First-principles data

With DFT-r2SCAN, we obtain for Hf<sub>4</sub>CoAg intermetallic (No. 123) a ΔH<sub>f</sub> of -0.17 eV atom⁻¹.